First-principles data

BeTl$_2$GeTe$_4$ in Fmm2
functional: PBEsol
energy relative to the I$\bar{4}$2m ordering with 100% unlike pairs: 12.11 meV/atom